DFT results

Formula; Space group; Functional; Net moment [μB/atom]
tetragonal CaIr2SiP; I4mm; PBEsol; 0.0
hexagonal BaIr; P6_3/mmc; PBEsol; 0.0